Computed values

crystal	space group	system	functional	remark	theoretical E_gap [eV]	lab value
CsAlSe2 (001)	C2/c	16.6 Å thick	GGA-PBEsol	-	2.50	-
Ni6SiS2 (100)	I4mm	6.9 Å thick	LDA (VWN)	-	0.00	-
Pt2Pd	I4/mmm	-	r2SCAN+D3(BJ)-ATM	-	0.00	-
orthorhombic silicon diselenide	Ibam	-	r2SCAN0	-	3.57	SiSe2 (phase not stated): band gap 2.4 eV
MgLa2Y (100)	I-4m2	4.9 Å thick	r2SCAN+rVV10	-	0.00	-
Mg3S2Se (010)	Immm	13.2 Å thick	HSE06 hybrid DFT	-	3.00	-
Fr2AgAuCl6 (100)	I4/mmm	3.6 Å thick	r2SCAN+rVV10	-	1.50	-
La3Mo2WN6	C2/m	-	HISS	-	0.00	-
LaYGeSe	R3m	(11-20) surface, 8.4 Å film	WC	-	0.00	-
V2CS2	P-3m1	-	rMS-RPBEl	-	0.00	-
Sc6Te3SeS2 (010)	C2/m	5.8 Å thick	GGA-PBEsol	-	0.00	-
CrPd4	-	(001) film, about 8 Å thick, with Ta for the outermost Cr	PBEsol+DMFT	-	0.00	-
BiSb5SeTe8	Cm	2D sheet, layer number N = 1	r2SCAN+D3(BJ)	-	0.89	-
Ni3Cu	R-3m	-	r2SCAN meta-GGA	-	0.00	-
TaNb8	-	(100)-oriented film, ca. 10 Å thick, outermost niobium exchanged for chromium	HSE06 hybrid DFT	-	0.00	-
Ca4Mg3	R-3	-	r2SCAN meta-GGA	-	0.00	-
RhAl3	P6_3/mmc	-	HISS	-	0.00	-
BaCuGe3	-	(100)-oriented film, film thickness ~9 Å, plane indexed on the ordered lattice, Au replacing the outermost Cu atoms	optPBE-vdW	-	0.00	-
Sr2ZrMnO6	Fm-3m	-	GGA-PBEsol	not the ground state	1.22	-
La3CuO6 (110)	P2/m	9.5 Å thick	EV93	-	0.86	-
Cs5CuBi2	R-3m	-	HSE06 hybrid DFT	-	0.89	-
CsCdInP2	C2/m	-	sX-LDA	-	0.82	-
TaNbWVS8	Pmm2	-	HSE06+D3(BJ)	-	0.00	-
LaRuNAs	P4/nmm	(100) surface, 4.0 Å film	MVS	-	0.00	-